* ScSn2 (space group I41/amd): DFT-r2SCAN modulus of elasticity in shear 39 GPa, Young's modulus of elasticity 98 GPa
* LaCoSb2 (space group P4/nmm), double counting: fixed, bands: r2scan, kelvin: 600: r2SCAN+DMFT at 600 K with no U on the anions and a fixed double counting, paramagnetic energy gap from paramagnetic DMFT 0.0 eV, maximum instantaneous local moment along a single axis (DMFT) 1.494 Bohr magnetons